Calculated properties

Q: What does PBE give for Nd2CrN3 (Immm, no. 71)?
A: The shear modulus is 101.4 GPa and the Young's modulus is 250 GPa.

Task: estimate the r²SCAN result for GdMg (P4/mmm, no. 123).
Answer: shear modulus 24.6 GPa and Young's modulus 62 GPa